Ti-V-Sn compound Ti$_3$V$_3$Sn$_2$ [No. 155] / r2SCAN meta-GGA / largest atomic moment 1.74 μB / magnetisation 0.00 T / size of the spin polarisation at Fermi level 0.0 % / lead of parallel spins over the best other order -18 meV per magnetic atom